r2SCAN+rVV10 predicts that the band of the O-H stretch of hydrogen-bonded OH bonded to two Hf (the 3rd highest in wavenumber of 3 such; one mode per cell) at the reacting site before the step O-H* + (O)2HfCl2* → (O)3HfCl* + HCl (earlier: HfCl4 binds at O-H and loses Cl as HCl, then the grafted group loses Cl as HCl to another O-H; one surface proton had also moved) on hydroxyl-covered monoclinic HfO2(001) with 7.6 bridged OH groups per nm² (1.1 nm² supercell) (remark: not checked against measurements) has an absolute IR intensity A per cell (E-field perpendicular to the surface) of 1.3 km/mol.
HSE06 ΔSCF on r2SCAN+rVV10 geometries predicts that a surface Al atom (bonded to F and 3 N; 1.7 Å below the adsorbate-free surface's top heavy atom) beside intact adsorbed EtSH on AlN(0001), with three F for every four top Al atoms (coverage 1.00 per nm²) (remark: its lab check passed, but had no case like this; the slab has an unscreened polarization field; the slab's own field lowers the top's lines by roughly 0.55 eV against the substrate's; a bond of the surface opens) has an Al 2p3/2 CLS relative to the substrate component of -0.40 eV.
r2SCAN+rVV10//rev-vdW-DF2 gives Al(N(CH3)2)(dmap) adsorbed on Al/Cu-terminated θ-CuAl2(101) (dmap: 1-dimethylamino-2-propoxide) (remark: the same calculation in rev-vdW-DF2 missed its lab check) a formation energy referenced to solid Al and gas-phase CH4, H2O, NH3 and H2 of 3.26 eV.
harmonic transition-state theory on rev-vdW-DF2 predicts that the reaction (CH3)2NNH2* → N(CH3)2* + NH2* on Ru(0001) precovered with 1.9 (MeCp) per nm² (1.59 nm² surface supercell) (remark: this method missed its lab check on clean surfaces' barriers; may be too fast, as any rise to the separated fragments isn't counted) has a log10 of the forward rate constant in s⁻¹ at 200 °C of 10.5, a log10 of the forward rate constant in s⁻¹ at 300 °C of 11.0 and a log10 of the forward rate constant in s⁻¹ at 400 °C of 11.4.
r²SCAN predicts that vanadium substituting for tantalum in trigonal Ta2C (space group P-3m1) has a Bader charge on V of 1.07 e, a local magnetic moment on V of 0 μ_B, a V_rel of -3.8 Å3 and a shortest vanadium-carbon distance of 2.10 Å.
rev-vdW-DF2 gives chd* → cyclo[CH2CHCHCHCHCH]* + H* on Mo(110) at an F precoverage of 10.7 nm⁻² (1.12 nm² cell, chd: 1,3-cyclohexadiene) (remark: this method missed its lab check on clean surfaces' barriers; the layer has a lower arrangement that the search missed; the layer rearranges into a higher form than its reference, and a lower one may exist; any barrier to entering the layer is left out) an apparent activation barrier, referenced to the gas-phase reactant of -1.98 eV.
PBEsol on HSE06 geometries gives lithium substituting for gallium adjacent to phosphorus substituting for nitrogen in wurtzite GaN (charge +1, spin 1/2, about C1 symmetry, nucleus: Ga with 3 N at 1.88 to 1.90 Å, 2.94 Å from the atom with the most spin) (remark: this charge is never the stable one) an e²qQ/h for ⁶⁹Ga of 87.2 MHz and a ∫(ρ↑ − ρ↓) dV over the atom's Voronoi cell of 0.036 electrons.
r2SCAN+rVV10 on rescaled rev-vdW-DF2 geometries gives substitutional Mg on the Ti site 1.0 Å below the Si-terminated C49-TiSi2(021) surface (a < c < b setting, Mg displaced off-site) (remark: the same calculation in rev-vdW-DF2 missed its lab check on pure metals; the real surface would probably be partly covered by its own adatoms) an E_sub (Mg replacing Ti, solid Mg and Ti as references) of 1.76 eV and a segregation energy E_seg with respect to the same type of site at a depth of 4.5 Å (negative if this site is favoured) of -1.27 eV.
r2SCAN with HSE06 band edges gives Zr on Mg's site in MgAl2O4 spinel (space group Fd-3m) (remark: a further charge may be stable) a highest stable charge state of 2 e and a minimum stable charge state of 0.00 e.
HSE06 on r2SCAN+rVV10 geometries predicts that Ca-Hf co-doped wurtzite AlN with 8.33% Ca and 8.33% Hf on the cation sites (biaxially strained (-2%) (0001) film, single Al40Ca4Hf4N48 SQS, coherent polarization reversal through the layered hexagonal phase) (remark: not checked against measurements) has a ferroelectric switching barrier of 509.2 meV per formula unit.
DD-PBE0 on r2SCAN geometries gives Mo interstitial in a-La2Si2O7 (q = +2, midgap Fermi level, mean over the most stable site in each supercell) (remark: not checked against measurements; a learned potential made the glass) a formation energy with μ_Mo set to the energy of an isolated Mo atom of -4.19 eV.
r²SCAN gives an O atom (bonded to 3 Ga; 3.61 Å from the defect) at interstitial H (charge -1; as a hydroxyl; nearest metals Ga at 2.4 Å, Zn at 2.5 Å, Zn at 2.6 Å, Zn at 2.6 Å and Ga at 2.7 Å) in amorphous GaZnO_x (Ga/Zn = 2/1) (remark: such values missed their lab check; a learned potential made the glass; metals trap two of the electrons; includes a lasting rearrangement of the glass) a C_Q (e²qQ/h) of ¹⁷O of 6.14 MHz and an EFG asymmetry parameter η of 0.37.
r²SCAN gives Si on La's site in hexagonal La2O3 (space group P-3m1) (charge -1, Cs symmetry, local vibrational mode: the highest of 2, mainly a stretch of O-Si) (remark: the structure may be metastable in r2SCAN) a fractional contribution to the mode's kinetic energy from the larger contributor of 2 oxygen atoms 1.73 Å from the defect's silicon of 0.45, a mode kinetic energy fraction on the defect Si of 0.29, a fraction of the mode's kinetic energy on an O atom 1.73 Å from the defect's Si (smaller fraction of 2 such atoms) of 0.17, a fraction of the mode's kinetic energy on one O atom 1.81 Å from the defect Si atom of 0.04 and an angle between the c axis and the displacement of the defect Si atom of 30 deg.
HSE06 gives F on O's site next to Ti on Hf's site in HfZrO4 (space group Pc) (polar orthorhombic phase, Hf and Zr in alternate (001) planes, charge +2, spin 1/2, on the O site with 1 Hf and 2 Zr at a mean 2.11 Å, about C1 symmetry, nucleus: O with 2 Hf at 2.06 to 2.11 Å and 1 Zr at 2.19 Å, 2.78 Å from the atom with the most spin) a local p-channel spin population (PAW-sphere projection) of 0.023 electrons.
HSE06 on r2SCAN geometries predicts that an O atom (bonded to 2 In and 2 Zn; 2.95 Å from the defect) at an O vacancy (charge 0; the missing O was bonded to 4 Zn; nearest metals Zn at 1.6 Å, Zn at 1.7 Å, Zn at 1.8 Å, Zn at 2.5 Å and In at 3.0 Å) in amorphous InZnO_x (In/Zn = 1/5) (remark: such values missed their lab check; a learned potential made the glass; it may ionize in a larger cell; the sign means little, as η is near 1) has a C_Q (e²qQ/h) of ¹⁷O of 2.80 MHz.
r2SCAN with a full core hole gives an O atom (neighbours In at 2.17 Å (which has 5 O), In at 2.20 Å (5 O), In at 2.29 Å (5 O), In at 2.45 Å (5 O); 2.4 Å from the defect) at an O vacancy (charge +2; the missing O was bonded to 3 In; nearest metals In at 2.5 Å, In at 2.6 Å, In at 2.6 Å, In at 3.4 Å and In at 3.4 Å) in amorphous InZnO_x (In/Zn = 5/1) (broadened by 1 eV, energy scale aligned to the experimental peak of ZnO) (remark: such values missed their lab check; a learned potential made the glass) a photon energy at which the O K-edge absorption cross section first reaches 0.25 Mb of 531.45 eV, an absorption-weighted mean photon energy ⟨E⟩ at the O K edge from 528 to 548 eV of 537.76 eV, an O K-edge XAS peak position (1st of 3 peaks) of 533.1 eV, an E_peak (O K-edge XAS, 2nd of 3 peaks) of 536.9 eV and an energy of the 3rd of 3 peaks in the O K-edge XAS spectrum of 545.4 eV.
HSE06 on r2SCAN geometries gives GaP:Si (F-43m, N_Si = 7.7×10²⁰ cm⁻³, 3.12% of Ga sites) (without spin-orbit coupling, periodic arrangement of neutral dopant atoms, undoped bulk r2SCAN cell dimensions) (remark: not checked against measurements; the sampled k-points may miss some valleys) a Fermi level referenced to the CBM in the charged, jellium-compensated undoped cell with as many conduction electrons of 0.232 eV.
rev-vdW-DF2 gives the reaction BH3* → BH2* + H* on Rh(111) precovered with 1.9 acac per nm² (1.57 nm² cell, acac: acetylacetonate) (remark: this method missed its lab check on clean surfaces' barriers; the clean surface's cell may differ in width) a change in transition-state energy from the clean surface, with both energies relative to the gas of 0.13 eV.
harmonic transition-state theory on optB88-vdW//rev-vdW-DF2 gives the reaction Si2H6* + Cl* → SiH3SiH2* + HCl* on Ni-terminated δ-Ni2Si(100) (axes b < a < c) precovered with 5.7 Cl per nm² (1.05 nm² surface supercell) (remark: the same calculation in rev-vdW-DF2 missed its lab check on clean surfaces' barriers; an adsorbed state may be short-lived; the layer rearranges into a higher form than its reference, and a lower one may exist; an adsorbate has partly split) a log10 of the reverse rate constant in s⁻¹ at 300 °C, per site at unit coverages of 2.7.
r²SCAN predicts that W diffusion in bulk Cu (remark: this method missed its lab check) has an Arrhenius activation energy for diffusion, including any point-defect formation term of 2.27 eV.
DD-r2SCAN + one-dimensional multiphonon theory with HSE06 coupling predicts that carbon substituting for oxygen adjacent to an oxygen vacancy defect in low quartz (SiO2) (net spin moment: 1 μB for charge +1, 2 μB for charge 0) (remark: the spin is unsure; a lower electronic state was found; the carrier changes its orbital on the way; from an extrapolated curve; depends on where the coupling is taken; such values missed their lab check badly, and real capture can be far faster) has a σ_n (direct multiphonon, 300 K, q = +1) of 5.1e-16 cm².
rev-vdW-DF2//r2SCAN+rVV10 gives the etch reaction InF3(s) + 2 NMe3(g) → InF3(NMe3)2(g) of solid InF3 (space group R-3c) (remark: only r2SCAN+rVV10 has a lab check's verdict) an overall reaction energy per atom removed of 0.11 eV.
HISS predicts that ruthenium substituting for silicon in 3C-SiC (space group F-43m) (net spin moment: 1 μB for charge +1, 0 μB for charge 0) (remark: such values missed their lab check) has a full width at half maximum of the emission band at 0 K for electron capture at charge +1 of 0.36 eV and a spectral width of the emission at T = 0 K (h⁺ capture, initial q = 0) of 0.35 eV.
ωB97X-D3(BJ) gives the transition state of the gas-phase ligand exchange SiH(CH3)2(N(CH3)2) + SiH4 → SiH2(CH3)(N(CH3)2) + SiH3CH3 (on the singlet potential energy surface) an incipient Si–C bond distance of 2.14 Å and a forming-bond Si-C Mayer BO of 0.58.